HISS predicts that a complex of an O vacancy and 2 substitutional La (replacing 2 neighboring Hf) close to the amorphous HfO2/amorphous In2O3 interface (in the amorphous HfO2, 5.4 Å away from interface 1) (remark: one site in one model; shallow levels aren't counted) has a lowest-formation-energy charge state with the Fermi level at the valence band edge of amorphous In2O3 of 2 e and a stable defect charge for the Fermi level at the bottom of the conduction band of amorphous In2O3 of 0.00 e.